First-principles data

| crystal | symmetry | case | method | remark | work function [eV] |
|---|---|---|---|---|---|
| SnSc₂N | - | (11-20)-oriented slab, about 10 Å thick, orientation given in the ordered crystal's axes, with yttrium in place of the outermost scandium | vdW-DF3-opt2 | - | 3.13 |
| AlCoMnB₂ | Amm2 | (010) slab, 7.2 Å thick | r2SCAN | doubtful | 4.65 |
| Al₃MoTi₂ | Cmmm | (100) slab, 6.1 Å thick | r2SCAN | - | 4.30 |
| PdY₂Ca | P4/mmm | (110) slab, 10.0 Å thick | HSE06 | - | 2.99 |
| BiSr₂F₂ | I4/mmm | (101) slab, 3.9 Å thick | r2SCAN | - | 2.94 |
| ZnRu₄Ti₃ | R-3m | (11-20) slab, 6.4 Å thick | r2SCAN | - | 4.63 |
| CoAu8 | I4/mmm | (100) surface, 17.4 Å film | r2SCAN | not the ground state | 4.96 |
| ZrMo2B4 | Immm | (100) surface, 7.8 Å film | PBEsol | - | 4.38 |
| Ga₃ZnY | - | (100)-oriented slab, roughly 8 Å in thickness, outermost Ga sites occupied by Al | HSEsol | - | 4.33 |
| Li₂TeI₆ | - | Li_Te× defect in a sheet, cell size N_atoms = 63 | LDA | - | 6.35 |
| Zr6N2O | Pnnm | (001) surface, 9.7 Å film | LDA | - | 3.25 |
| Al₂Rh₆B | Fm-3m | (111) slab, 9.0 Å thick | optB88-vdW | - | 5.18 |
| Al₃Ag₄ | I4/mmm | (101) slab, 8.5 Å thick | r2SCAN+D4 | - | 4.14 |
| AlCuIrHf | F-43m | (110) slab, 11.0 Å thick | vdW-DF-cx | - | 3.93 |
| Hf2V3Fe | P63/mmc | (10-10) surface, 8.9 Å film | HSE06 | - | 3.43 |
| AgSn | I4/m | (100) surface, 10.6 Å film | LDA | - | 4.40 |